Simulation summary

According to DFT-LDA, Pt2Si (P-62m) has a D(E) averaged from about 0.2 eV below to about 0.2 eV above E_F of 0.199 states/eV per atom. At the DFT (PBEsol) level, Sr2HfNbO6 (P4/mmm, No. 123) shows a D(E) averaged from about 0.2 eV below to about 0.2 eV above E_F of 0.210 states/eV per atom. At the r2SCAN meta-GGA level, LaNiCdSi (Cmmm, No. 65) shows a D(E) averaged from about 0.2 eV below to about 0.2 eV above E_F of 0.631 states/eV per atom. According to rVV10, ReSSe (P-6m2) has a D(E) averaged from about 0.2 eV below to about 0.2 eV above E_F of 0.815 states/eV per atom. According to DFT-LDA, RhNiCu (P3m1, No. 156) has a D(E) averaged from about 0.2 eV below to about 0.2 eV above E_F of 1.269 states/eV per atom, a mean magnitude of the group velocity on the Fermi surface of 2.804 10⁵ m/s, a spin polarisation in the vicinity of the Fermi level of -31.09 % and a maximum atom-resolved spin moment of 0.671 Bohr magnetons. At the DFT (PBEsol) level, AuSbSn2 (P-3m1) shows a D(E) averaged from about 0.2 eV below to about 0.2 eV above E_F of 0.477 states/eV per atom. At the r2SCAN meta-GGA level, NbV (Cmmm, No. 65) (shear strain of +1.5% between the [100] and [001] directions) shows a D(E) averaged from about 0.2 eV below to about 0.2 eV above E_F of 1.510 states/eV per atom, a mean magnitude of the group velocity on the Fermi surface of 4.163 10⁵ m/s, an energy difference ΔE with respect to the unstrained lattice of 0.046 meV/atom and a shear stress component of 0.039 GPa. According to WC, Heusler MnRh2Ge (Fm-3m, No. 225) has a D(E) averaged from about 0.2 eV below to about 0.2 eV above E_F of 0.499 states/eV per atom, a mean magnitude of the group velocity on the Fermi surface of 3.905 10⁵ m/s, a spin polarisation in the vicinity of the Fermi level of 12.58 % and a maximum atom-resolved spin moment of 3.613 Bohr magnetons.